Computed values

unsupported 6-cation-layer slab model of the rutile (P42/mnm) TiO2 (110) surface, unpassivated slab, 2×1 in-plane supercell, 1 Zr in place of Ti per 38 Å², dopants in the second cation plane by PBEsol on r2SCAN+rVV10 geometries (remark: not checked against measurements) -> solution energy (taking up monoclinic ZrO2 and giving off rutile TiO2) 0.596 eV per Zr, vacuum-level offset of the doped film minus that of the undoped film (dopant-side face relative to the opposite face) 0.22 eV
slab model of the orthorhombic Pca21 HfO2 (100) surface (free-standing, 6 cation layers), polarization along c, 1×2 supercell, unpassivated, 1 Zr on Hf sites per 51 Å², in the surface cation layer by PBEsol on r2SCAN+rVV10 geometries (remark: not checked against measurements) -> solution energy (taking up monoclinic ZrO2 and giving off monoclinic HfO2) -0.131 eV per Zr, vacuum-level offset of the doped film minus that of the undoped film (dopant-side face relative to the opposite face) -0.05 eV